Simulation summary

Formula; Symmetry; System; Method; Remark; Step-edge binding energy E_b (most favourable terrace site to most favourable step site, positive for attraction to the step) [eV]; Shift in step-edge energy per unit length for terrace-to-step transfer of platinum [meV/Å]; Dilute-limit Boltzmann estimate of log10(best step site occupancy/best terrace site occupancy) at 25 °C; Dilute-limit Boltzmann estimate of log10(best step site occupancy/best terrace site occupancy) at 200 °C; Dilute-limit Boltzmann estimate of log10(best step site occupancy/best terrace site occupancy) at 400 °C
copper; Fm-3m; solute Pt on the (100) surface, unreconstructed vicinal (9 -1 1) surface, steps along [011], terrace width 11.4 Å, one Pt atom per 7.6 Å of step length; RPBE on rescaled PBEsol geometries; the same calculation in r2SCAN+rVV10 missed its lab check; 0.21; -27; 3.6; 2.3; 1.6